DFT results

formula  space group  theory  wavelength of the reflectance dip [nm]  reflectance at the dip [%]
Sc3HfNi2  Pmc21  r2SCAN meta-GGA  440  44
SrCaInAl  F4̄3m  r2SCAN meta-GGA  570  53
Sc₆P₂S₃  C2/m  r2SCAN meta-GGA  470  25
MgZr6Zn23  Fm-3m  r2SCAN meta-GGA  490  45
AgGaAl2  C2/c  r2SCAN meta-GGA  500  77
HfTaCAs  P3̄m1  r2SCAN meta-GGA  430  40
HfNb₂C₃  Immm  r2SCAN meta-GGA  500  30
Sr₂In₅Sn  I4mm  r2SCAN meta-GGA  540  60